DFT results

1. Cs₂Li₂TiTe₄ in #72: GGA-PBE calculated least direct gap 1.46 eV
2. massicot (lead monoxide): r2SCAN+rVV10 exfoliation energy 22.4 meV/Å²
3. K₂Au₃Si₂ in #166: r²SCAN density 6.51 g/cm³, energy above competing phases 54 meV/atom, cohesive energy 3.33 eV/atom, states at Fermi level 0.25 per eV per atom
4. Ti₃NiBe₃Al₂ in #189: r²SCAN density 3.97 g/cm³, energy above competing phases 120 meV/atom, cohesive energy 4.43 eV/atom, states at Fermi level 0.46 per eV per atom
5. Lu2Po2S in R-3m: HSE06+D3 volume 28.1 Å³/atom
6. K2V5O13 in C2: r2SCAN+U density 2.33 g/cm³, energy above competing phases 61 meV/atom
7. ScFe₄As₂ in #136: r²SCAN largest atomic moment 2.76 μB, magnetisation 1.20 T, size of the spin polarisation at Fermi level 63 %, lead of parallel spins over the best other order 61 meV per magnetic atom
8. Hf₄Os₃Si in #229: r²SCAN net magnetic moment 0.00 μB/atom